Bi2SbS4I (C2/m)
functional: r2SCAN+rVV10
distance between the nearest bismuth and sulfur atoms: 2.68 Å
distance between the nearest antimony and sulfur atoms: 2.75 Å
distance between the nearest bismuth and iodine atoms: 3.40 Å

RhPSe (Pmn2_1, no. 31)
functional: r2SCAN
theoretical direct gap E_g^dir: 1.10 eV

RbBi (P2_1/c, no. 14)
functional: r2SCAN+rVV10
average QTAIM charge of Rb: 0.72 e
average QTAIM charge of Bi: -0.72 e

MnTi(PO4)2 (P2_1/m, no. 11)
functional: r2SCAN+U
average QTAIM charge of Mn: 1.63 e
average QTAIM charge of Ti: 2.44 e
average QTAIM charge of P: 3.88 e
average QTAIM charge of O: -1.48 e

Sr2AcNpN4 (P2/m)
functional: r2SCAN
Np-site μ_spin magnitude (incl. SOC): 1.78 μ_B

Cs2US2Br4 (C2/m, no. 12)
functional: r2SCAN+rVV10
cell volume per atom: 34 Å³ per atom

Cs2CeNp3O12 (R-3m, no. 166)
functional: r2SCAN shifted to the HSE06 gap
static index of refraction (electronic only): 2.01
electronic part of the relative permittivity (ε_el): 4.05
n at 589 nm: 2.08
optical birefringence (λ → ∞): 0.022
optical birefringence at 589 nm: 0.017
Abbe value: 21

Y6CuAu5 (Cmmm, no. 65)
functional: r2SCAN
unscreened plasma energy of the conduction electrons: 4.74 eV
minimum unscreened ħω_p over polarizations: 4.61 eV
lowest-energy plasmon: 12.04 eV
Q_LSP (−ε′/ε″) at 633 nm: 0.63
absorptance averaged over the solar spectrum in the opaque limit: 38 %
visible light transmittance of a 10 nm film: 55 %

Sr3Y2BiCu3FeO12 (Amm2, no. 38)
functional: r2SCAN+U shifted to the HSE06 gap
static index of refraction (electronic only): 2.23
electronic part of the relative permittivity (ε_el): 4.99
n at 589 nm: 2.37
optical birefringence (λ → ∞): 0.298
optical birefringence at 589 nm: 0.410
energy at which direct absorption first reaches 1 per micrometre: 3.03 eV

C2I2F4 (P21/c)
functional: r2SCAN+rVV10
cell volume per atom: 20 Å³ per atom

NiVTe (P-3m1)
functional: r2SCAN+rVV10
average QTAIM charge of Ni: -0.41 e
average QTAIM charge of V: 0.84 e
average QTAIM charge of Te: -0.43 e

Na6MnTe4 (P6_3mc, no. 186)
functional: r2SCAN+rVV10
maximum integrated spin magnetization within an atomic sphere: 4.32 μ_B
energy of the lowest competing magnetic order relative to the lowest altermagnetic order: -0.3 meV per magnetic atom